{"compound": "Np2SnCl8", "space_group": "C2/m", "method": "HSE06", "theoretical band gap [eV]": 3.0}
{"compound": "Rb3Nd2BiSe6", "space_group": "C2/m", "method": "HSE06", "remark": "4f levels left out", "theoretical band gap [eV]": 3.1}
{"compound": "ScGaTeO6", "space_group": "P-31c", "method": "HSE06", "theoretical band gap [eV]": 5.3}
{"compound": "Mg2Ag7Sn2Bi", "space_group": "Cmmm", "method": "HSE06", "theoretical band gap [eV]": 0.0}
{"compound": "In2HfF11", "space_group": "Ibam", "method": "r2SCAN", "theoretical band gap [eV]": 1.3}
{"compound": "V2NiB2", "space_group": "P4/mbm", "method": "r2SCAN", "theoretical band gap [eV]": 0.0}
{"compound": "K3NbO3S", "space_group": "P2_1/m", "method": "HSE06", "theoretical band gap [eV]": 4.6}
{"compound": "Hf2TiZnN", "space_group": "P4/mmm", "method": "r2SCAN", "theoretical band gap [eV]": 0.0}
{"compound": "C2H7N11", "space_group": "P-1", "method": "HSE06", "theoretical band gap [eV]": 4.7}
{"compound": "Na2AgPuI6", "space_group": "R3", "method": "r2SCAN+U", "theoretical band gap [eV]": 1.5}
{"compound": "Na2LaAcSe4", "space_group": "P2/m", "method": "HSE06", "theoretical band gap [eV]": 2.9}
{"compound": "DyHCl2", "space_group": "P63/mmc", "method": "HSE06", "remark": "4f levels left out", "theoretical band gap [eV]": 5.4}
{"compound": "LiPb2NpTe4", "space_group": "P2/m", "method": "HSE06", "theoretical band gap [eV]": 1.2}
{"compound": "ScTi4N5", "space_group": "Immm", "method": "HSE06", "theoretical band gap [eV]": 0.0}
{"compound": "Cs3AgSe", "space_group": "P2_1/m", "method": "HSE06", "theoretical band gap [eV]": 0.2}
{"compound": "InV6Se8", "space_group": "P-1", "method": "HSE06", "theoretical band gap [eV]": 0.9}
{"compound": "Y2PdN2", "space_group": "I4/mmm", "method": "HSE06", "theoretical band gap [eV]": 0.0}
{"compound": "Ra2CaSeO6", "space_group": "Fm-3m", "method": "HSE06", "theoretical band gap [eV]": 3.9}
{"compound": "Li2Ca3NpO6", "space_group": "C2/m", "method": "HSE06", "theoretical band gap [eV]": 3.7}
{"compound": "Ho2CF2", "space_group": "P-3m1", "method": "GW (G0W0 from r2SCAN)", "remark": "4f levels left out", "theoretical band gap [eV]": 2.2}
{"compound": "AgVBr6", "space_group": "R-3", "method": "r2SCAN+rVV10", "theoretical band gap [eV]": 0.3}
{"compound": "FeRuRh2", "space_group": "P4/mmm", "method": "r2SCAN", "theoretical band gap [eV]": 0.0}
{"compound": "phenanthrene (C14H10)", "method": "HSE06", "theoretical band gap [eV]": 3.6}
{"compound": "CsNa2MnO4", "space_group": "I-42m", "method": "r2SCAN+U", "theoretical band gap [eV]": 2.2}